Computed values

r²SCAN shifted to the HSE06 gap run on half-Heusler ScPdSb finished: refractive index extrapolated to infinite wavelength = 3.94, high-frequency dielectric constant = 15.6, real part of the complex refractive index at 589 nm = 4.48, energy at which direct absorption first reaches 1 per micrometre = 1.42 eV, calculated absorption onset relative to the band gap = 0.95 eV, energy at which direct absorption first reaches 10 per micrometre = 1.48 eV
r²SCAN+rVV10 shifted to the HSE06 gap run on orthorhombic Ca11InSb9 in Iba2 finished: refractive index extrapolated to infinite wavelength = 3.48, high-frequency dielectric constant = 12.1, real part of the complex refractive index at 589 nm = 4.72, Δn (long-wavelength limit) = 0.232, Δn at 589 nm = 0.911, energy at which direct absorption first reaches 1 per micrometre = 1.55 eV
r²SCAN+rVV10 shifted to the HSE06 gap run on monoclinic Na2Sr3PaSe6 in C2/m finished: refractive index extrapolated to infinite wavelength = 2.17, high-frequency dielectric constant = 4.70, real part of the complex refractive index at 589 nm = 2.26, Δn (long-wavelength limit) = 0.029, Δn at 589 nm = 0.040, energy at which direct absorption first reaches 1 per micrometre = 3.37 eV
r²SCAN shifted to the HSE06 gap run on tetragonal NaTmMo2O8 in I-4 finished: refractive index extrapolated to infinite wavelength = 2.11, high-frequency dielectric constant = 4.46, real part of the complex refractive index at 589 nm = 2.17, Δn (long-wavelength limit) = 0.077, Δn at 589 nm = 0.084, νd = 27
r²SCAN shifted to the HSE06 gap run on rhombohedral YMg2Ti3S8 in R-3m finished: refractive index extrapolated to infinite wavelength = 2.68, high-frequency dielectric constant = 7.17, Δn (long-wavelength limit) = 0.380, Δn at 589 nm = 0.660, energy at which direct absorption first reaches 1 per micrometre = 1.90 eV, calculated absorption onset relative to the band gap = 0.25 eV
r²SCAN shifted to the HSE06 gap run on cubic Pb2HoAl3O8 in Pn-3m (remark: 4f levels left out) finished: refractive index extrapolated to infinite wavelength = 1.90, high-frequency dielectric constant = 3.62, real part of the complex refractive index at 589 nm = 1.95, νd = 28, energy at which direct absorption first reaches 1 per micrometre = 4.44 eV, calculated absorption onset relative to the band gap = 0.36 eV
r²SCAN shifted to the HSE06 gap run on antipolar orthorhombic ZrO2 finished: refractive index extrapolated to infinite wavelength = 2.12, high-frequency dielectric constant = 4.49, real part of the complex refractive index at 589 nm = 2.16, Δn (long-wavelength limit) = 0.069, Δn at 589 nm = 0.075, νd = 39; vs experiment: ZrO2 (baddeleyite, P21/c): size of the birefringence 0.07 (single crystal, at 589 nm); ZrO2 (phase not stated): refractive index 2.1 (at 633 nm), electronic permittivity 4.8 (from refractive index squared)
r²SCAN shifted to the HSE06 gap run on monoclinic CaReN3 in C2/c finished: refractive index extrapolated to infinite wavelength = 2.53, high-frequency dielectric constant = 6.43, real part of the complex refractive index at 589 nm = 2.76, Δn (long-wavelength limit) = 0.125, Δn at 589 nm = 0.253, νd = 7.3
r²SCAN+rVV10 shifted to the HSE06 gap run on K2NaGdCl6 in Fm-3m finished: refractive index extrapolated to infinite wavelength = 1.60, high-frequency dielectric constant = 2.55, real part of the complex refractive index at 589 nm = 1.61, νd = 50, energy at which direct absorption first reaches 1 per micrometre = 6.27 eV, calculated absorption onset relative to the band gap = 0.08 eV
r²SCAN+rVV10 shifted to the HSE06 gap run on tetragonal AgAlSiTe4 in I-4 finished: refractive index extrapolated to infinite wavelength = 2.90, high-frequency dielectric constant = 8.40, real part of the complex refractive index at 589 nm = 3.31, Δn (long-wavelength limit) = 0.003, Δn at 589 nm = 0.003, energy at which direct absorption first reaches 1 per micrometre = 2.50 eV
r²SCAN shifted to the HSE06 gap run on triclinic Rb4SnO4 in P-1 finished: refractive index extrapolated to infinite wavelength = 1.68, high-frequency dielectric constant = 2.83, real part of the complex refractive index at 589 nm = 1.71, Δn (long-wavelength limit) = 0.021, Δn at 589 nm = 0.022, νd = 28
r²SCAN+rVV10 shifted to the HSE06 gap run on triclinic C16H12O10 in P-1 finished: refractive index extrapolated to infinite wavelength = 1.79, high-frequency dielectric constant = 3.19, real part of the complex refractive index at 589 nm = 1.85, Δn (long-wavelength limit) = 0.368, Δn at 589 nm = 0.414, νd = 17
r²SCAN shifted to the HSE06 gap run on tetragonal Ra4NpN5 in I4 finished: refractive index extrapolated to infinite wavelength = 2.59, high-frequency dielectric constant = 6.69, real part of the complex refractive index at 589 nm = 2.87, Δn (long-wavelength limit) = 0.216, Δn at 589 nm = 0.286, energy at which direct absorption first reaches 1 per micrometre = 2.36 eV
r²SCAN+rVV10 shifted to the HSE06 gap run on monoclinic CsRb2BP2 in C2/c finished: refractive index extrapolated to infinite wavelength = 2.16, high-frequency dielectric constant = 4.65, real part of the complex refractive index at 589 nm = 2.39, Δn (long-wavelength limit) = 0.558, Δn at 589 nm = 0.880, energy at which direct absorption first reaches 1 per micrometre = 2.77 eV
r²SCAN+rVV10 shifted to the HSE06 gap run on triclinic C12H14O2 in P-1 finished: refractive index extrapolated to infinite wavelength = 1.68, high-frequency dielectric constant = 2.81, real part of the complex refractive index at 589 nm = 1.70, Δn (long-wavelength limit) = 0.146, Δn at 589 nm = 0.161, νd = 51
r²SCAN+rVV10 shifted to the HSE06 gap run on triclinic Tl2AsHS4 in P1 finished: refractive index extrapolated to infinite wavelength = 2.58, high-frequency dielectric constant = 6.68, real part of the complex refractive index at 589 nm = 2.82, Δn (long-wavelength limit) = 0.130, Δn at 589 nm = 0.196, energy at which direct absorption first reaches 1 per micrometre = 2.87 eV
r²SCAN+U+rVV10 shifted to the HSE06 gap run on trigonal RbNiRuCl6 in P312 finished: refractive index extrapolated to infinite wavelength = 1.84, high-frequency dielectric constant = 3.39, real part of the complex refractive index at 589 nm = 1.94, Δn (long-wavelength limit) = 0.091, Δn at 589 nm = 0.163, energy at which direct absorption first reaches 1 per micrometre = 2.22 eV
r²SCAN+rVV10 shifted to the HSE06 gap run on triclinic BaIr2F12 in P-1 finished: refractive index extrapolated to infinite wavelength = 1.79, high-frequency dielectric constant = 3.19, real part of the complex refractive index at 589 nm = 2.41, Δn (long-wavelength limit) = 0.076, Δn at 589 nm = 1.093, energy at which direct absorption first reaches 1 per micrometre = 2.06 eV
r²SCAN shifted to the HSE06 gap run on orthorhombic KY(TeO3)2 in Pnma finished: refractive index extrapolated to infinite wavelength = 1.86, high-frequency dielectric constant = 3.46, real part of the complex refractive index at 589 nm = 1.90, Δn (long-wavelength limit) = 0.095, Δn at 589 nm = 0.109, νd = 28
r²SCAN+rVV10 shifted to the HSE06 gap run on triclinic C10H10O2 in P-1 finished: refractive index extrapolated to infinite wavelength = 1.89, high-frequency dielectric constant = 3.58, real part of the complex refractive index at 589 nm = 2.04, Δn (long-wavelength limit) = 0.698, Δn at 589 nm = 0.959, energy at which direct absorption first reaches 1 per micrometre = 3.14 eV
r²SCAN shifted to the HSE06 gap + spin-orbit coupling run on Cs2Li4BiAs in Pmm2 finished: refractive index extrapolated to infinite wavelength = 2.57, high-frequency dielectric constant = 6.58, real part of the complex refractive index at 589 nm = 3.03, Δn (long-wavelength limit) = 0.058, Δn at 589 nm = 0.054, energy at which direct absorption first reaches 1 per micrometre = 1.37 eV
r²SCAN+rVV10 shifted to the HSE06 gap run on orthorhombic K2BeTe2 in Ibam finished: refractive index extrapolated to infinite wavelength = 2.16, high-frequency dielectric constant = 4.65, real part of the complex refractive index at 589 nm = 2.28, Δn (long-wavelength limit) = 0.104, Δn at 589 nm = 0.125, νd = 13
r²SCAN+rVV10 shifted to the HSE06 gap run on orthorhombic (NH4)2Se2 in Amm2 finished: refractive index extrapolated to infinite wavelength = 1.97, high-frequency dielectric constant = 3.87, real part of the complex refractive index at 589 nm = 2.09, Δn (long-wavelength limit) = 0.520, Δn at 589 nm = 0.641, energy at which direct absorption first reaches 1 per micrometre = 2.41 eV
r²SCAN shifted to the HSE06 gap run on zircon DyVO4 finished: refractive index extrapolated to infinite wavelength = 2.03, high-frequency dielectric constant = 4.13, real part of the complex refractive index at 589 nm = 2.08, Δn (long-wavelength limit) = 0.170, Δn at 589 nm = 0.185, νd = 29
r²SCAN shifted to the HSE06 gap run on triclinic Bi3O2(PO4)2 in P-1 finished: refractive index extrapolated to infinite wavelength = 2.52, high-frequency dielectric constant = 6.36, real part of the complex refractive index at 589 nm = 2.02, Δn (long-wavelength limit) = 0.398, Δn at 589 nm = 0.686, energy at which direct absorption first reaches 1 per micrometre = 1.08 eV
r²SCAN+rVV10 shifted to the HSE06 gap run on monoclinic Sn4TeS3 in Pm finished: refractive index extrapolated to infinite wavelength = 3.86, high-frequency dielectric constant = 14.9, real part of the complex refractive index at 589 nm = 5.29, Δn (long-wavelength limit) = 0.238, Δn at 589 nm = 1.032, energy at which direct absorption first reaches 1 per micrometre = 1.16 eV
r²SCAN+rVV10 shifted to the HSE06 gap run on triclinic C28H24N6NiO4S4 in P-1 finished: refractive index extrapolated to infinite wavelength = 1.97, high-frequency dielectric constant = 3.87, real part of the complex refractive index at 589 nm = 2.07, Δn (long-wavelength limit) = 0.600, Δn at 589 nm = 0.962, energy at which direct absorption first reaches 1 per micrometre = 1.81 eV
r²SCAN+rVV10 shifted to the HSE06 gap run on C6H14F2MoN2O4 in C2/c finished: refractive index extrapolated to infinite wavelength = 1.67, high-frequency dielectric constant = 2.80, real part of the complex refractive index at 589 nm = 1.70, Δn (long-wavelength limit) = 0.211, Δn at 589 nm = 0.234, νd = 32
r²SCAN+rVV10 shifted to the HSE06 gap run on monoclinic C2H3O7PU in P2_1/c finished: refractive index extrapolated to infinite wavelength = 1.71, high-frequency dielectric constant = 2.94, real part of the complex refractive index at 589 nm = 1.74, Δn (long-wavelength limit) = 0.100, Δn at 589 nm = 0.096, νd = 44
r²SCAN shifted to the HSE06 gap run on tetragonal BaLaScO4 in I4mm finished: refractive index extrapolated to infinite wavelength = 2.03, high-frequency dielectric constant = 4.13, real part of the complex refractive index at 589 nm = 2.07, Δn (long-wavelength limit) = 0.051, Δn at 589 nm = 0.053, νd = 36
r²SCAN+rVV10 shifted to the HSE06 gap run on C12H20ClN5 in P-1 finished: refractive index extrapolated to infinite wavelength = 1.69, high-frequency dielectric constant = 2.86, real part of the complex refractive index at 589 nm = 1.72, Δn (long-wavelength limit) = 0.242, Δn at 589 nm = 0.274, νd = 33
r²SCAN shifted to the HSE06 gap run on rhombohedral CsTl2YF6 in R-3 finished: refractive index extrapolated to infinite wavelength = 1.63, high-frequency dielectric constant = 2.67, real part of the complex refractive index at 589 nm = 1.66, Δn (long-wavelength limit) = 0.021, Δn at 589 nm = 0.023, νd = 38